Computed values

compound & case & theory & remark & result \\
\hline
Al(CH$_3$)$_3$_ads + WO$_2$Cl$_2$_ads → Al(CH$_3$)$_3$Cl_ads + WO$_2$Cl_ads over W(110) & - & rev-vdW-DF2 & this method puts whole depositions too far uphill; a pose with a barely broken bond is lower; a bond is so stretched that an adsorbate may be little more than its pieces & surface reaction energy ΔE, each adsorbate in its own cell -0.74 eV \\
decomposition of SiH$_3$CH$_3$* into SiH$_2$CH$_3$* and H* over the Mo/Si-terminated (110) facet of MoSi$_2$ in its tetragonal phase & - & optB88-vdW//rev-vdW-DF2 & not checked against measurements & surface reaction energy ΔE, each adsorbate in its own cell -0.03 eV \\
the reaction AlH(Me-amd)* → AlH* + Me-amd* on Al/Ru-terminated RuAl(110) & Me-amd: N,N'-dimethylacetamidinate & rev-vdW-DF2 & this method puts whole depositions too far uphill & surface reaction energy ΔE, each adsorbate in its own cell 0.62 eV \\
Ir(cyclo[C(CH$_2$)CHCHCHCH])(chd)* → Ir(chd)* + cyclo[C(CH$_2$)CHCHCHCH]* on Ir(100) & chd: 1,3-cyclohexadiene & r2SCAN+rVV10//rev-vdW-DF2 & this method puts whole depositions too far uphill; an adsorbate's ring lies on the surface, and has nearly left its metal & surface reaction energy ΔE, each adsorbate in its own cell -0.16 eV \\
surface reaction Ti(CH$_3$C(CH$_3$)O)(ads) → Ti(ads) + CH$_3$C(CH$_3$)O(ads) on Ti$_5$Si$_3$(0001), Si/Ti-terminated & - & r2SCAN+rVV10//rev-vdW-DF2 & this method puts whole depositions too far uphill; run without spin, with rev-vdW-DF2's change with spin added; the program warned about an electronic state & surface reaction energy ΔE, each adsorbate in its own cell 0.10 eV \\
otherwise clean Ge(001)-2×1 with an in-plane strain of −3.0% & reaction SiH2* → SiH* + H* (decomposition of an adsorbed fragment; the group's H moves to a surface Ge atom that is bonded to its site) bridging neighbouring atoms of two dimers in one row (Ge and Ge), 2.41 nm² cell & rev-vdW-DF2//r2SCAN+rVV10 & not checked against measurements; a state with two lone dangling bonds may have a lower, spin-polarized form & ΔE$_{rxn}$ 0.52 eV \\
Si$_3$H$_8$* decomposition to SiH$_3$SiH$_2$* and SiH$_3$* over the Si-terminated (210) facet of HfSi (lattice parameters ordered b < c < a) & - & rev-vdW-DF2 & not checked against measurements; an adsorbate has partly split & surface reaction energy ΔE, each adsorbate in its own cell -0.55 eV \\
Al(C$_2$H$_5$)I$_2$* dissociating to Al(C$_2$H$_5$)I* + I* on Al/Cu-terminated η2-CuAl(001) (b < c < a) & - & rev-vdW-DF2 & this method puts whole depositions too far uphill & surface reaction energy ΔE, each adsorbate in its own cell 0.09 eV \\